Simulation summary

We ran rev-vdW-DF2 on the reaction Ru(C6H6)(chd)* → Ru(chd)* + C6H6* on Ru(0001) precovered with 3.8 NH per nm² (1.59 nm² cell, chd: 1,3-cyclohexadiene) (remark: this method missed its lab check on clean surfaces' barriers; the path may rise further; any barrier to entering the layer is left out; only an estimate, as no saddle converged) and found that its apparent activation energy relative to the gas-phase reactant is -0.17 eV. When CH₃CH₂I* → CH₂CH₂I* + H* on Mo(110) precovered with 2.7 CH₂CHCH₂/nm² (1.12 nm² cell) is calculated with RPBE//rev-vdW-DF2 (remark: the barrier may be too high, as the path starts above the reactants' lowest state; any barrier to entering the layer is left out; the saddle is mainly another motion than the bond's breaking; further bonds break past the saddle), the apparent activation energy relative to the gas-phase reactant is 0.43 eV.